[GGA-PBEsol] BaSrMg₂In₆ (space group C222): B0 = 41 GPa
[MACE-MPA-0 (machine-learned potential)] Ca₃AgGa₃Sn₂ (space group P6̄2m): B0 = 42 GPa
[MACE-MPA-0 (machine-learned potential)] MnRhCoGa (space group F4̄3m): B0 = 183 GPa
[GGA-PBEsol] Cr₂ZrS₄ (space group C2/m): B0 = 92 GPa
[PET-MAD-S 1.6 (machine-learned potential)] HfZr₃SiC₂ (space group Cmcm): B0 = 153 GPa
[PET-OMAD-S (machine-learned potential)] V₃SiC (space group Pnma): B0 = 211 GPa
[r²SCAN] CsLiHgSe2 (space group I-4m2): B0 = 24 GPa
[PET-OMat-S+D3(BJ) (machine-learned potential)] In₂Al₂BAs₂P₃ (space group Cm): B0 = 79 GPa
[PET-OMat-S+D3(BJ) (machine-learned potential)] WMo2S4Te2 (space group Cm): B0 = 60 GPa
[SevenNet-l3i5+D3(BJ) (machine-learned potential)] Ca₂CuSb (space group I4/mmm): B0 = 51 GPa
[HSE12s] LaPd₄Ga (space group Cmmm): B0 = 125 GPa
[EAM (force field)] MoPt₄ (space group I4/mmm): B0 = 233 GPa
[GGA-PBEsol] TaTi5In2 (space group I4/mmm): B0 = 120 GPa
[GGA-PBEsol] Co₂Ni (space group I4₁/amd): B0 = 241 GPa
[PET-OMat-S (machine-learned potential)] Ti₄CdCu (space group Pmmn): B0 = 107 GPa
[GGA-PBEsol] Ti3Co3RuAl (space group C2221): B0 = 186 GPa